Computed values

Crystal & Space group & Functional & Mean atomic volume [Å³/atom] \\
\hline
Hg2SSe2TeZn2 & R3m, No. 160 & PBEsol+D3(BJ) & 25.3 \\
CdGaInO4 & Cm, No. 8 & PBEsol & 12.8 \\
BeCdO2 & Pmn21, No. 31 & LDA & 10.0 \\
HfNiSi2 & Pmn21, No. 31 & PET-OMat-S (machine-learned potential) & 14.2 \\